When the recoil ejection of F from the surface of rearranged form of fluorinated wurtzite ZnO(10-10), with F (T = 0 K, cell area A = 1.34 nm², E_recoil = 7.238 eV, outward and ⊥ surface, F bound to 3 substrate Zn atoms, height −1.93 Å relative to the topmost atom, single trajectory) is calculated with r²SCAN molecular dynamics, the magnetization integrated over the atomic spheres of the F at 6.35 fs is 0.00 μ_B, the magnetization integrated over the atomic spheres of the F at 13.07 fs is 0.00 μ_B, the magnetization integrated over the atomic spheres of the F at 19.28 fs is 0.00 μ_B, the magnetization integrated over the atomic spheres of the F at 27.92 fs is 0.00 μ_B, the magnetization integrated over the atomic spheres of the F at 38.43 fs is 0.00 μ_B and the magnetization integrated over the atomic spheres of the F at 49.03 fs is 0.42 μ_B. We ran r²SCAN molecular dynamics on the recoil ejection of F from the surface of Si0.5Ge0.5(100)-(2×1), with one H on each dimer atom, then modified (added HF: 3.3 per nm²) (kick along the outward normal to the F atom, which has 1 F-Si bond to the surface and is outermost, 1.22 nm² cell at 0 K, one trajectory after a recoil of 8.195 eV) and found that its magnetization integrated over the atomic spheres of the F at 76.06 fs is 0.55 μ_B. We ran r²SCAN molecular dynamics on the recoil ejection of F from the surface of (100)-oriented aluminum with 9.4 × 10¹⁴ fluorine atoms/cm² added to its bare surface (8.417 eV F recoil perpendicular to and away from the surface, outermost site, 1 F–Al surface bond, cell area 1.27 nm², 0 K, one run) and found that its magnetization integrated over the atomic spheres of the F at 6.05 fs is 0.00 μ_B, its magnetization integrated over the atomic spheres of the F at 13.16 fs is 0.00 μ_B, its magnetization integrated over the atomic spheres of the F at 20.34 fs is 0.00 μ_B, its magnetization integrated over the atomic spheres of the F at 31.04 fs is 0.39 μ_B and its magnetization integrated over the atomic spheres of the F at 44.13 fs is 0.46 μ_B. We ran r²SCAN molecular dynamics on the recoil ejection of F from the surface of F/Ge(100) at a coverage of 3.1 nm⁻² (substrate initially bare with p(2×2) buckled dimers) (5.156 eV F recoil perpendicular to and away from the surface, outermost site, 1 F–Ge surface bond, cell area 1.28 nm², 0 K, one run) and found that its magnetization integrated over the atomic spheres of the F at 7.82 fs is 0.00 μ_B, its magnetization integrated over the atomic spheres of the F at 17.45 fs is 0.00 μ_B, its magnetization integrated over the atomic spheres of the F at 29.91 fs is 0.42 μ_B, its magnetization integrated over the atomic spheres of the F at 42.61 fs is 0.51 μ_B and its magnetization integrated over the atomic spheres of the F at 60.23 fs is 0.55 μ_B.